- amorphous ternary oxide containing indium and zinc in a mole ratio of 2 to 1, pristine structure from quench run 5: r2SCAN ΔSCF (remark: such values missed their lab check; a learned potential made the glass) Δ(ΔBE) vs. crystalline In2O3 (mean O 1s BE minus mean In 3d BE) -0.08 eV, Δ(ΔBE) vs. crystalline ZnO (mean O 1s BE minus mean Zn 2p BE) -0.63 eV
- a-InGaZnO (In:Ga:Zn = 2:1:3), pristine structure from quench run 7: r2SCAN ΔSCF (remark: such values missed their lab check; a learned potential made the glass) Δ(ΔBE) vs. crystalline In2O3 (mean O 1s BE minus mean In 3d BE) 0.03 eV, shift in mean XPS binding energy difference (O 1s − Ga 2p), referenced to crystalline β-phase Ga2O3 -0.22 eV, Δ(ΔBE) vs. crystalline ZnO (mean O 1s BE minus mean Zn 2p BE) -0.33 eV
- amorphous ternary oxide containing indium and zinc in a mole ratio of 5 to 1, pristine structure from quench run 6: LAK ΔSCF on r2SCAN geometries (remark: such values missed their lab check; a learned potential made the glass) Δ(ΔBE) vs. crystalline In2O3 (mean O 1s BE minus mean In 3d BE) -0.20 eV, Δ(ΔBE) vs. crystalline ZnO (mean O 1s BE minus mean Zn 2p BE) -0.52 eV